Computed values

compound	space group	system	functional	remark	result
GaAl3As2Sb2	P3m1	+2.25% shear strain between [0001] and [11-20]	DFT (r2SCAN)	-	mean nearest-neighbour distance 2.519 angstrom; shortest Al–neighbor distance in the first coordination shell 2.472 angstrom; longest Al–X distance (X = first-shell neighbor) 2.670 angstrom
ordered Sc0.4In0.4Al0.2N	C2/m, monoclinic	-	DFT (r2SCAN)	without LO-TO splitting	ω_max(Γ) 646 cm⁻¹
beryllium selenide	P42/mnm, tetragonal	-	TM	-	enthalpy of formation -0.72 eV atom⁻¹
ordered Ag2SnSe1.5S0.5Te	P1, triclinic	-	r²SCANh	-	average volume per atom 29.1 A^3/atom
Co5Al3	Im-3m	-	hybrid DFT (HSE06)	-	average volume per atom 11.9 A^3/atom
As2Ga2AlSb5	R3m	-	DFT (r2SCAN)	-	enthalpy of formation 0.06 eV atom⁻¹
intermetallic ScZn2GaAl	Imm2, orthorhombic	fixed LaZn2GaAl cell	hybrid DFT (HSE06)	-	DOS within ~0.2 eV of EF 0.238 states/eV per atom
calcium tin selenide CaSnSe2	R-3m, rhombohedral	-	DFT (r2SCAN)	-	Debye temperature ΘD from the average sound velocity 277.7 K
AlBN2	R3m, rhombohedral	-	SCAN	-	average volume per atom 8.1 A^3/atom
intermetallic Nb2VMn3	P4/mmm, tetragonal	-	hybrid DFT (HSE06)	-	DOS within ~0.4 eV of EF 0.244 states/eV per atom
β-selenium(IV) oxide	-	-	DFT (LDA)	-	calculated band-gap energy 3.52 eV
Ga2Al4N5As	Cm, monoclinic	-	DFT-PBEsol	-	speed of sound (shear waves, polycrystal) 4.165 km s⁻¹; Debye temperature ΘD from the average sound velocity 598.4 K
CsSrH2F	P4/mmm, tetragonal	-	r²SCAN+D3(BJ)	-	lowest optical-branch frequency at the BZ center (negative for an imaginary mode) 48.21 cm⁻¹; average electronic part of the relative permittivity 2.763; directionally averaged long-wavelength refractive index 1.662; birefringence n∥ − n⊥ relative to the optic axis -0.010
B2 PdIn	-	(111) biaxial strain, ε = +1%	PET-MAD-S 1.6 (machine-learned potential)	-	lowest optical-branch frequency at the BZ center (negative for an imaginary mode) 122.6 cm⁻¹
ordered Mg0.5Hg0.25Zn0.25S	P3m1, trigonal	-	DFT-PBEsol	doubtful	average electronic part of the relative permittivity 5.723; directionally averaged long-wavelength refractive index 2.392
intermetallic V2Al3	P-1, triclinic	-	PBEsol+DMFT	-	largest long-lived d-shell local moment in the paramagnetic state 0.192 μB; maximum short-time (τ = 0) d-shell moment 1.893 μB; m*/m_band 1.272
Ga3Al2AsN2P2	Cm, monoclinic	-	SG4	-	average volume per atom 16.2 A^3/atom
W4S5Se3	P3m1	-	GFN1-xTB (tight binding)	-	lowest optical-branch frequency at the BZ center (negative for an imaginary mode) 16.34 cm⁻¹
Ta2TiSi3C6	P3m1	+3.6% shear strain between [0001] and [11-20]	TM	-	calculated band-gap energy 0.00 eV
intermetallic IrSn2	I4/mcm, tetragonal	-	DFT (r2SCAN)	-	DOS within ~0.2 eV of EF 0.328 states/eV per atom; relative total energy (Fm-3m phase taken as zero) 114.6 meV per atom
zirconium(IV) sulfide	P63mc, hexagonal	+3.6% uniaxial strain parallel to [0001]	HSE06+D3	-	⟨ε⊥⟩ -0.082 %
MgZn2SSe2	P3m1, trigonal	-	DFT-PBEsol	-	enthalpy of formation -0.74 eV atom⁻¹
intermetallic Co4Pt	Immm, orthorhombic	-	GAM	-	magnetic moment 1.57 Bohr magnetons per atom
strontium nickel silicide SrNi2Si2	I4/mmm, tetragonal	-	rSCAN	-	DOS within ~0.2 eV of EF 0.558 states/eV per atom